Simulation summary

ordered Hf0.5Zr0.5O2 (Pc), La at the Hf position next to Mg at the Hf position (LaHf–MgHf), polar orthorhombic phase, Hf and Zr in alternate (001) planes, charge 0, spin 1/2, about C1 symmetry, nucleus: Hf with 8 O at 2.04 to 2.58 Å, 2.58 Å from the atom with the most spin / r²SCAN on HSE06 geometries (remark: a lower, rearranged state exists) / net spin on the atom (in its Voronoi cell): -0.009 electrons